Calculated properties

With r²SCAN, we obtain for La8P4Se3 in C2/m a Debye temperature (elastic) of 282.1 K.
Calculations on Sr2Cu in Pnma with GGA-PBEsol yield a Debye temperature (elastic) of 170.0 K.
With GGA-PBEsol, we obtain for SrMgAgAl2 in Imm2 a Debye temperature (elastic) of 302.9 K.
With GGA-PBEsol, we obtain for CaYO2Cl in C2/m a Debye temperature (elastic) of 274.5 K.
With GGA-PBEsol, we obtain for Mg3ZrAu2 in Pmc21 a Debye temperature (elastic) of 230.0 K.
Calculations on LiLa2NbO6 in P21/c with GGA-PBEsol yield a Debye temperature (elastic) of 423.8 K.
With PET-OMat-S (machine-learned potential), we obtain for Co2GaSn3 in Fmm2 a Debye temperature (elastic) of 316.6 K.
With GGA-PBEsol, we obtain for RbZnP in P-6m2 a Debye temperature (elastic) of 291.9 K.
Calculations on Ta3V3SiGe2 in P-62m with SevenNet-l3i5 (machine-learned potential) yield a Debye temperature (elastic) of 320.3 K.
Calculations on Rb4NaAgLi2Te4 in I-42m with r²SCAN yield a Debye temperature (elastic) of 162.8 K.
Calculations on FeCoNi2 in Pm with EAM (force field) (remark: doubtful: it relaxed to a cell whose proportions differ from the given one's by over 8%) yield a Debye temperature (elastic) of 404.9 K.
Calculations on BaSrCaPbSe4 in P2/m with r²SCAN yield a Debye temperature (elastic) of 240.4 K.